1. trigonal AlSrIO$_6$ [P-31c, #163]: DFT-r2SCAN bulk modulus 108 GPa
2. orthorhombic Sc$_4$TeS$_2$ [Cmcm, #63]: DFT-r2SCAN bulk modulus 89 GPa
3. K4ZnP2 (potassium zinc phosphide) [R-3m, no. 166]: DFT-r2SCAN bulk modulus 19 GPa
4. orthorhombic CuY$_3$ [Pnma, #62]: DFT-r2SCAN bulk modulus 48 GPa